Computed values

gaseous Sr(NEtMe)2; PBE0-D3(BJ); d(Sr-N), centre to ligand: 2.303 Å; intrinsic atomic orbital charge on the central Sr: 1.84 e; Bader partial charge on the Sr centre: 1.56 e
gaseous Sr(NH2)2; PBE0-D3(BJ); d(Sr-N), centre to ligand: 2.286 Å; intrinsic atomic orbital charge on the central Sr: 1.86 e; Bader partial charge on the Sr centre: 1.59 e
gaseous Sr(NEt2)2; PBE0-D3(BJ); d(Sr-N), centre to ligand: 2.316 Å; intrinsic atomic orbital charge on the central Sr: 1.82 e; Bader partial charge on the Sr centre: 1.56 e